DFT results

Crystal & Space group & Case & Functional & Remark & (-/0) thermodynamic transition level above the valence band edge [eV] & (-/0) thermodynamic transition level below the conduction band edge [eV] \\
\hline
ordered Hg0.5Cd0.5O & No. 12 & N_O & r2SCAN with HSE06 band edges & The perfect crystal gains by a distortion that a defect or a carrier set off in another calculation, so it is probably unstable at 0 K, and these numbers are for the undistorted form & 1.62 & 0.31 \\